Simulation summary

1. spinel MgIn$_{2}$O$_{4}$: DFT (PBE) (remark: doubtful) hole mass (harmonic mean over directions) 1.474 m_e
2. I6 Pb1 Sn1 (R3): PBE+D3(BJ) hole mass (harmonic mean over directions) 0.939 m_e, shear modulus (Hill average) 5.56 GPa, Young's modulus (Hill average) 14.44 GPa, elastic constant C11 19.93 GPa, elastic constant C12 7.81 GPa
3. Al1 Sc1 Se3 (P3m1): rSCAN hole mass (harmonic mean over directions) 0.502 m_e
4. Al1 In3 N6 Sc2 (P2/m): TPSS (remark: doubtful) hole mass (harmonic mean over directions) 0.660 m_e
5. ordered Sc$_{0.6}$In$_{0.4}$N (Immm): DFT (PBE) hole mass (harmonic mean over directions) 0.450 m_e
6. Mg1 Mo1 O6 Pb2 (I4/m): DFT (PBE) (remark: doubtful) hole mass (harmonic mean over directions) 0.733 m_e
7. Al1 O3 Sc1 (R3c): DFT (PBEsol) hole mass (harmonic mean over directions) 1.074 m_e, shear modulus (Hill average) 103.1 GPa, Young's modulus (Hill average) 262.0 GPa, elastic constant C11 383.2 GPa, elastic constant C12 178.5 GPa; vs measured: Al1 O3 Sc1 (perovskite, Pnma): shear modulus = 140 GPa (isotropic aggregate)
8. As1 O6 Sb3 (P2$_{1}$): PBE+D3(BJ) hole mass (harmonic mean over directions) 1.405 m_e, energy of mixing from As2O3 and Sb2O3 in the P21/c structure -7.704 meV/atom
9. In4 S2 Se1 Te1 (Cm): vdW-DF-cx hole mass (harmonic mean over directions) 0.182 m_e
10. Al4GeO8 (C2/m): DFT (PBE) hole mass (harmonic mean over directions) 4.168 m_e
11. Bi1 Li1 O3 (R-3): DFT (PBE) hole mass (harmonic mean over directions) 4.170 m_e, elastic constant C11 153.9 GPa, elastic constant C12 70.96 GPa, elastic constant C13 9.91 GPa, elastic constant C33 65.67 GPa, elastic constant C44 0.20 GPa
12. Ba1 S3 Sr1 (I4$_{1}$md): PBEsol+D3(BJ) hole mass (harmonic mean over directions) 1.034 m_e, highest zone-centre vibration of the computed cell 457.1 cm⁻¹, energy of mixing from Ba2S3 and Sr2S3 in the I41md structure 29.02 meV/atom